Computed values

Q: What does rev-vdW-DF2 give for the band of the bend of OH bonded to Si (mixed with the Si-O stretch of OH bonded to Si; motion of the slab's own bonds; one mode per cell) at the reacting site before the step O-H* + Ir(MeCp)(chd) → O-Ir(chd)* + MeCpH (chd = 1,3-cyclohexadiene) on OH-terminated α-cristobalite SiO$_2$(101) with 4.9 single Si-OH groups per nm² (1.6 nm² cell) (remark: such values missed their lab check in r2SCAN+rVV10)?
A: The harmonic normal-mode frequency is 975 1/cm.

Task: estimate the r2SCAN with a full core hole result for an O atom (neighbours Ga at 1.87 Å (which has 5 O), Ga at 1.92 Å (4 O), In at 2.33 Å (6 O), In at 2.45 Å (6 O); 1.84 Å from the defect) at an O vacancy (charge +2; the missing O was bonded to 3 In and 1 Ga; nearest metals In at 2.1 Å, Ga at 2.4 Å, In at 2.5 Å, In at 2.7 Å and Ga at 3.3 Å) in a-InGaO (In:Ga = 3:1) (1 eV broadening, energy scale calibrated to ZnO's measured peak) (remark: not checked against measurements; a learned potential made the glass).
Answer: cross section at the 1st of 3 maxima in the O K-edge NEXAFS spectrum 1.21 Mb, σ$_{peak}$ (O K-edge, 2nd of 3 peaks) 0.63 Mb and O K-edge absorption cross section at the 3rd of 3 peaks 0.84 Mb

Q: What does r2SCAN+rVV10 give for the etch step (*N)SiCl3 + Cl2(g) → *NCl + SiCl4(g) (Cl2 breaking the last Si-N back bond; once the site has reacted with 2 HCl) on β-Si3N4(0001) with 6.0 Cl and 6.0 NH per nm² (1.50 nm² cell) (remark: this method missed its lab check on barriers; a lower path may exist; includes the strain of a crowded layer)?
A: The forward barrier from the adsorbed state is 2.02 eV, the transition-state energy relative to the separated reactants is 1.80 eV, the reverse barrier height measured from the adsorbed product state is 2.99 eV and the effective barrier (largest energy rise from an earlier to a later state along the pathway, including desorption) is 2.02 eV.

Q: What does RPBE on r2SCAN geometries give for K migration by the vacancy mechanism in V2N (P-31m) (on V's site, paired with a vacancy of V) (remark: not checked against measurements; activation energies built on it missed their lab check)?
A: The migration barrier within the (001) plane is 4.36 eV, the upper bound on the migration barrier for three-dimensional diffusion is 4.47 eV and the energy of the highest solute–vacancy exchange transition state above the lowest-energy solute–vacancy pair is 4.32 eV.

Q: What does r2SCAN with a full core hole give for the mean spectrum of 8 random O atoms in In-Ga-Zn oxide (amorphous, 1:1:4 metal atomic ratio) (defect-free, quenched sample 5, 1 eV broadening, energy scale calibrated to ZnO's measured peak) (remark: not checked against measurements; a learned potential made the glass)?
A: The σ$_{peak}$ of the O K-edge absorption (single peak) is 0.94 Mb.

Q: What does r2SCAN+rVV10 with HSE06 band edges give for Mn on Al's site in Al4Sb3As (P-43m) (an ordered alloy, in the growth that favours it most, with chemical potentials relative to the elements of -0.43 eV for Mn and -0.3 eV for Al) (remark: not converged with the cell's size; not checked against measurements)?
A: The defect formation energy at the valence band maximum (q = 0) is 1.20 eV.

Task: estimate the optB86b-vdW on r2SCAN geometries result for rhodium diffusion via vacancies in MoC (molybdenum monocarbide) (P-6m2, #187) (on C's site, paired with a vacancy of C, rich limits set by the pure elements or spontaneous vacancies, ignoring other compounds) (remark: the same calculation in r2SCAN missed its lab check; an upper bound; diffusion in real samples may be far faster).
Answer: activation energy of diffusion with equilibrium vacancies, Mo-rich 3.46 eV and activation energy of diffusion with equilibrium vacancies, C-rich 3.91 eV

Q: What does HSE06 on r2SCAN geometries give for interstitial Pd at the perfect screw dislocation in Si (Fd-3m) (Burgers vector 1/2⟨110⟩, line along ⟨110⟩, core structure: glide set, reconstructed with a double period, one defect per 15.4 Å of line) (remark: the same calculation in r2SCAN missed its lab check)?
A: The defect–dislocation binding energy for q = 0, positive for attraction is 1.14 eV.

Task: estimate the TASK on r2SCAN+rVV10 geometries result for a shorted capacitor of tetragonal (P4mm) PbTiO3 (001) between Ir(001) electrodes (16 cation planes thick, ending in TiO2 below and PbO above, fcc Ir strained to fit the film, abrupt single-domain model, at the bottom electrode) (remark: the same calculation in r2SCAN+rVV10 missed its lab check; carriers spilled into the film in r2SCAN+rVV10, so barriers and fields reflect a pinned band edge, not the interface; includes any change in the interface's bonding).
Answer: electron barrier change ΔΦ$_n$ upon polarization switching (away from the electrode minus toward it) 1.45 eV

Task: estimate the RPBE//r2SCAN+rVV10 result for the reaction O-H* + Si2H6 → O-SiH3* + SiH4 (first ligand exchange) on hydroxylated monoclinic HfO2(-111), with 2.3 terminal OH and 2.3 bridging OH per nm² (1.31 nm² cell) (remark: r2SCAN+rVV10 missed its lab check on barriers).
Answer: activation barrier (largest energy increase from a minimum to a saddle) 0.90 eV, transition-state energy relative to the separated reactants 1.17 eV, back-reaction barrier, largest climb from a minimum to a saddle point 1.63 eV and effective barrier with desorption included (largest climb from any state to a later one along the reaction path) 1.17 eV

Q: What does PBEsol on HSE06 geometries give for the lithium–sulfur complex ($\mathrm{Li_{Ga}}$–$\mathrm{S_{N}}$) in wurtzite gallium(III) nitride (P6$_3$mc, #186) (charge +1, spin 1, about Cs symmetry, nucleus: S with 3 Ga at 2.26 to 2.29 Å and 1 Li at 2.29 Å, part of the defect, 3.13 Å from the atom with the most spin) (remark: the isotropic part lacks core polarization)?
A: The isotropic ³³S hyperfine constant is 9.96 MHz and the uniaxial hyperfine constant (A∥ − a)/2 of sulfur-33 is 2.74 MHz.

Q: What does TASK on r2SCAN geometries give for AlP (space group F-43m) doped with Se to 1.5×10²¹ cm⁻³ (6.25% substitution of P) (periodic array of neutral dopants, at the undoped r2SCAN lattice, no spin-orbit coupling) (remark: the same calculation in HSE06 missed its lab check)?
A: The Drude effective mass of the dopant-free host with as many conduction electrons, modelled with rigid bands is 0.439 m0 and the unscreened plasma energy of the undoped host in the rigid-band approximation at the same electron concentration is 2.19 eV.

Task: estimate the rev-vdW-DF2 result for CH$_2$CH$_2$OH on Rh(111) with 2.5 Me-amd nm⁻² preadsorbed (1.57 nm² cell, Me-amd: N,N'-dimethylacetamidinate) (remark: this method missed its lab check on clean surfaces).
Answer: ΔE$_f$ (vs. CH$_4$(g), H$_2$O(g), H$_2$(g)) 1.52 eV

Task: estimate the hybrid DFT (HSE06) result for manganese on the silicon site in 3C-carborundum (3C polytype, charge -2, spin 5/2, about Td symmetry, nucleus: Mn with 4 C at 2.06 Å, part of the defect and with the most spin) (remark: transition-metal guests' couplings missed their lab check; the orbital term is left out, and may be large).
Answer: smallest-magnitude principal value of the ⁵⁵Mn hyperfine tensor -73.8 MHz, manganese-55 hyperfine tensor eigenvalue with the second-largest absolute value -73.8 MHz, largest-magnitude principal value of the ⁵⁵Mn hyperfine tensor -73.8 MHz and core-polarization contribution to the ⁵⁵Mn isotropic hyperfine constant -205 MHz

Task: estimate the HSE06 on r2SCAN geometries result for an O atom (bonded to 2 In and 2 Zn; 3.38 Å from the defect) at interstitial H (charge -1; as H on metal; nearest metals Zn at 1.7 Å, Zn at 1.8 Å, Zn at 2.8 Å, Zn at 3.1 Å and In at 3.5 Å) in a-InZnO (In:Zn = 1:1) (remark: such values missed their lab check; a learned potential made the glass; usually not the lowest form at this charge).
Answer: ¹⁷O NMR quadrupolar coupling parameter C_Q 2.12 MHz

Task: estimate the ωB97X-D3(BJ) result for the initial complex of MoI$_4$ with BCl$_3$ on the gas-phase ligand-exchange pathway to MoClI$_3$ + BCl$_2$I (triplet).
Answer: B–I separation for the bond created by the reaction 3.64 Å and MBO of the B–I bond that forms in the reaction 0.03

Q: What does hybrid DFT (HSE06) give for the gallium–vacancy complex ($\mathrm{Ga_{Al}}$–$\mathrm{V_{Al}}$) in α-aluminium oxide (R-3c, #167) (charge 0, spin 3/2, about C1 symmetry, nucleus: Al with 6 O at 1.82 to 1.98 Å, 4.69 Å from the atom with the most spin, mean of 2 alike) (remark: a state with opposed spins is lower; the ground state is unsure; the isotropic part lacks core polarization)?
A: The smallest-magnitude principal component of A(²⁷Al) is -7.32 MHz, the intermediate-magnitude principal value of the ²⁷Al hyperfine tensor is -8.69 MHz and the ²⁷Al principal hyperfine constant A$_{ii}$ (largest in magnitude) is -8.86 MHz.

Task: estimate the rev-vdW-DF2 result for atomic N adsorbed on bare Ag(111) (coverage 0.87 per nm²) (remark: the same calculation in r2SCAN+rVV10 missed its lab check).
Answer: binding energy to the surface (negative if bound) -2.31 eV and E$_{ad}$ referenced to 0.5 N$_2$ 2.85 eV

Task: estimate the HSE06 on r2SCAN+rVV10 geometries result for vacancy-compensated Er-doped ZrO$_2$ in the antipolar Pbca structure, 6.25% Er on cation sites, 1.56% V_O on O sites (clamped to the polar phase's (111) plane at 0% biaxial strain, in its own lowest orientation, one quasi-random Zr30Er2O63 cell) (remark: not checked against measurements).
Answer: energy difference from the polar Pca2_1 film, E − E$_{film}$(Pca2_1) -3.0 meV per formula unit

Q: What does transition-state theory on RPBE with r2SCAN+rVV10's prefactor give for a single hafnium adatom at an A-type step, with its square microfacet, on Cu(111) (remark: the same calculation in r2SCAN+rVV10 missed its lab check on barriers; the adatom is metastable, as it's lower once it enters or rearranges the surface)?
A: The rate constant k(25 °C) per path for descent of the step by hopping is 5.1e-05 s⁻¹, the rate constant k(100 °C) per path for descent of the step by hopping is 0.11 s⁻¹, the rate constant k(250 °C) per path for descent of the step by hopping is 680 s⁻¹ and the rate constant k(400 °C) per path for descent of the step by hopping is 87000 s⁻¹.

Task: estimate the harmonic transition-state theory on optB88-vdW//rev-vdW-DF2 result for the reaction Ru(acac)2(CO)2* + O* → Ru(acac)2(CO)* + CO2* on Ru(10-11) (acac: acetylacetonate) (remark: the same calculation in rev-vdW-DF2 missed its lab check on barriers; the barrier may be far too high, as the path may not begin at the reactant's lowest pose; only an estimate, as no saddle converged).
Answer: log10 of the site-normalized forward rate constant in s⁻¹ at unit coverages, 200 °C -5.4, log10 of the site-normalized forward rate constant in s⁻¹ at unit coverages, 300 °C -2.0, log10 of the site-normalized forward rate constant in s⁻¹ at unit coverages, 400 °C 0.4 and log10 k$_b$ (s⁻¹ per site, unit coverages) at 300 °C 1.8

Task: estimate the DFT (r2SCAN) result for O-substituted AlN (P63mc, N-site dopant fraction 1.39%, dopant density 6.7×10²⁰ cm⁻³) (periodic array of neutral dopants, at the undoped r2SCAN lattice, no spin-orbit coupling) (remark: the same calculation in HSE06 missed its lab check).
Answer: c-axis electron conductivity mass of the pristine host under equivalent rigid-band n-type doping 0.439 m0 and m*$_{opt}$ ⊥ c (undoped host, rigid bands, same n) 0.458 m0

Q: What does r2SCAN+rVV10 give for a surface O atom (bonded to 3 Zr, and to Ti of the adsorbate; 1.1 Å below the adsorbate-free surface's top heavy atom) beside reacted Ti(OiPr)4 (split into C9H21O3Ti (on O and Zr) and C3H7O (on Zr)) on bare monoclinic-phase ZrO$_2$ (-111) substrate (coverage 0.56 per nm²) (remark: other products may be lower)?
A: The minimum bond distance r$_{min}$(O–Zr) is 2.16 Å, the longest O–Zr bond is 2.20 Å and the bond length between surface O and adsorbate Ti is 2.12 Å.

Task: estimate the DFT (r2SCAN) result for an O atom (bonded to 1 In and 2 Ga at 1.84 to 2.09 Å) in a-InGaO (In:Ga = 1:5) (defect-free, quenched sample 3) (remark: such values missed their lab check; a learned potential made the glass).
Answer: ¹⁷O NMR quadrupolar coupling parameter C_Q 4.81 MHz and EFG tensor asymmetry 0.33